Computed values

Compound & Symmetry & System & Theory & Theoretical largest energy gap near the Fermi level [eV] & Theoretical HOMO-LUMO gap [eV] \\
\hline
Mg$_6$SiO$_8$ & Fm$\bar{3}$m & V$_{O}^{0}$ (6-fold site), 60-atom cell & DD-RSH-CAM & 5.488 & 5.488 \\